DFT results

HSE06 hybrid DFT predicts that KLa2NbO6 in C2/m (+2% biaxial strain in the (001) plane, other dimensions held) has a computed bandgap of 5.29 eV.

HSE03 predicts that RhSb in P213 has a computed bandgap of 0.00 eV.

r2SCAN meta-GGA gives tetragonal ordered BaTe$_{0.5}$S$_{0.5}$ in No. 123 a cell volume per atom of 38.9 Å3/atom.

PET-OMat-S (machine-learned potential) gives trigonal Pd$_{2}$Tl$_{3}$ in No. 164 (remark: without LO-TO splitting) a highest-frequency Γ mode without LO–TO splitting of 134 cm^-1.